Simulation summary

Crystal & Symmetry & Case & Method & Softest optical mode frequency at q = 0 (negative if unstable) [cm^-1] \\
\hline
PtAgCu2 & P4/mmm & - & PET-OMAD-S (machine-learned potential) & -27.17 \\
AsSbSeTe$_2$ & Cm & - & PET-MAD-S 1.6+D3(BJ) (machine-learned potential) & 31.81 \\
SnGeSi$_4$ & Imm2 & - & GFN1-xTB (tight binding) & 51.69 \\
W$_2$MoSi$_6$ & C222 & at 2.5 gigapascals & PBEsol & 157.8 \\